Simulation summary

When thermal ALD of Cu on Cu(111) from [Cu(Me-amd)]2, then O3, then H2 (doses: 10 Pa for 2 s then 100 Pa for 10 s then 100 Pa for 10 s, with 5 s purges, Me-amd: N,N'-dimethylacetamidinate) is calculated with a mean-field microkinetic model on rev-vdW-DF2 (worse than guessing on published processes) (remark: this model missed its lab check; the precursor already loosens a ligand as it lands; the model has no sink for the precursor's carbon, so any that stays limits growth; saturation is unsure, as dense layers rebuild the surface; self-limited growth), the net Cu GPC at 100 °C is 5.8 atoms/nm².